Calculated properties

When ScTaPt4 (C2/m) is calculated with r²SCAN, the Sc 3d contribution to N(EF) in states per eV per Sc atom is 0.49, the Ta 5d contribution to N(EF) in states per eV per Ta atom is 1.02 and the Pt 5d contribution to N(EF) in states per eV per Pt atom is 0.25. We ran r2SCAN+rVV10 on CeYO2I2 (P4mm) and found that its valence-band hole effective mass within the ab plane is 40 m_0. When the 119Sn Mössbauer resonance in BaPdSn2Ge (I4mm) is calculated with r²SCAN, the Sn IS vs. CaSnO3 or SnO2 is 2.25 mm/s, the ΔEQ(Sn) is -1.49 mm/s, the Vzz(Sn) is 17.4 ×10²¹ V/m² and the ηQ(Sn) is 0.43. We ran r2SCAN+rVV10 on copper(I) bromide-IV (P4/nmm) and found that its formation energy is -0.30 eV per atom. In the lab, CuBr (cubic, F-43m) shows a formation enthalpy of -105 kJ/mol, or -0.544 eV/atom. When KCeSeS (R3m) is calculated with r2SCAN+rVV10, the Ce atomic magnetic moment μ(Ce) is 1.00 Bohr magnetons. When LiZnAlF6 (P-31c) is calculated with r2SCAN shifted to the HSE06 gap, the direct absorption onset at α = 1 μm⁻¹ is 9.15 eV, the computed absorption onset relative to the band gap is 0.70 eV, the direct absorption onset at α = 10 μm⁻¹ is 9.76 eV, the α at 589 nm (direct transitions only) is 0.00 per μm and the ideal solar cell efficiency η (thickness L = 0.5 μm, direct absorption) is 0.0 %. We ran r2SCAN+rVV10 on Ca2FeCoB2 (P-4m2) and found that its plasma energy is 1.88 eV, its rms electron group velocity at EF is 1.99 ×10⁵ m/s, its figure of merit ρ0λ is 30.8 ×10⁻¹⁶ Ω m², its plasma frequency along the direction where it is lowest is 1.47 eV, its ωp,max is 2.05 eV and its resistivity–mean free path product along the best axis is 26.0 ×10⁻¹⁶ Ω m². We ran r²SCAN on Li3NdSb2 (P-3m1) and found that its formation energy is -1.00 eV per atom. When apatite-type NaSr3Y(PO4)3F (P-3) is calculated with r²SCAN, the single-crystal elastic constant C15 is 5.8 GPa. When MnAsTe4 (P2/m) is calculated with r2SCAN+rVV10, the occupation n_3d per Mn atom is 5.5, the band center ε_3d − EF of occupied Mn states is -3.23 eV, the occupation n_4s per As atom is 1.9, the band center ε_4s − EF of occupied As states is -10.86 eV, the occupation n_4p per As atom is 3.1 and the band center ε_4p − EF of occupied As states is -4.33 eV. When SrAg6Ge2 (P4/mmm) is calculated with r²SCAN, the spectral position of the reflectivity minimum is 570 nm and the R_min at the reflectivity dip is 58 %. We ran r²SCAN on Mg6GaSn5 (P2/m) and found that its Re εr at 633 nm wavelength is -4.8 and its absorptive part ε2 of the complex permittivity for 633 nm light is 14.